{"compound": "decomposition of surface-bound CH3CHOH to surface-bound CH2CHOH and hydrogen adatom on Ru(0001)", "method": "rev-vdW-DF2", "d(C–H) at the transition state for the bond being cleaved [Å]": 1.46, "abs(ν_imag) at the TS, rigid slab [cm-1]": 845, "net charge on the adsorbate at the saddle point (Bader partitioning) [e]": -0.18, "ZPE(TS) − ZPE(reactant state) [eV]": -0.15}